First-principles data

At the HSE06 hybrid DFT level, monoclinic ordered Ga0.75Al0.25P (Cm) shows a calculated Eg^dir of 1.627 eV.

At the r2SCAN meta-GGA level, Rb4Li2BiSb (Amm2) (-1.5% uniaxial strain along [001]) shows a strain-induced change in total energy of 0.479 meV/atom and a uniaxial stress (+ tensile, − compressive) of -0.251 GPa.